Calculations on Mg2YSi2 in I4/mmm with TPSS (remark: doubtful: it includes the strain energy of another functional's geometry) yield an energy of formation of -0.40 eV/atom. With PBEsol+D3(BJ), we obtain for Al3As3Si3SeS2 in P31m an energy of formation of -0.41 eV/atom.